We ran r²SCAN on a Si vacancy near the interface of SiO2 on Si0.75Ge0.25(110) strained to Si (0.8 Å into the Si0.75Ge0.25 from interface 2, at a site bonded to 1 O + 3 Si) (remark: one site in one model; one charge is only metastable; includes a wider rearrangement of the stack; its rebonding leaves an atom further out short of a bond; not converged with the cell's size; the same calculation in HSE06 missed its lab check) and found that its trap energy ET − EV for the +1/0 transition, with respect to the Si0.75Ge0.25 valence band is -1.08 eV.
We ran HSE on interstitial hydrogen close to the interface of a HfO2/SiO2 bilayer on (001)-oriented Si0.75Ge0.25 biaxially strained to the Si lattice constant (d = 1.3 Å from interface 1 (upper Si0.75Ge0.25(001)/a-SiO2 interface) into amorphous SiO2, q = +1: 1 Si neighbours, q = -1: 1 Si neighbours) (remark: one site in one model; one charge is only metastable; its rebonding leaves an atom further out short of a bond; not converged with the cell's size; this method missed its lab check) and found that its trap energy ET − EV for the +1/-1 transition, with respect to the Si0.75Ge0.25 valence band is -0.02 eV, its (+1/-1) charge transition level below the CBM of Si0.75Ge0.25 is 0.93 eV, its Fermi level above the amorphous SiO2 VBM at which charge states +1 and -1 have equal formation energy is 4.11 eV, its (+1/-1) charge transition level below the CBM of amorphous SiO2 is 3.36 eV, its Fermi level above the amorphous HfO2 VBM at which charge states +1 and -1 have equal formation energy is 3.44 eV and its (+1/-1) charge transition level below the CBM of amorphous HfO2 is 2.12 eV.
When a Ge vacancy near the interface of pseudomorphic Si on Si0.75Ge0.25(001) (at a depth of 7.5 Å in the Si0.75Ge0.25 from interface 1, with 2 Ge + 2 Si as nearest neighbors) is calculated with r²SCAN (remark: one site in one model; includes a wider rearrangement of the stack; the same calculation in HSE06 missed its lab check), the trap energy ET − EV for the 0/-1 transition, with respect to the Si0.75Ge0.25 valence band is 0.30 eV.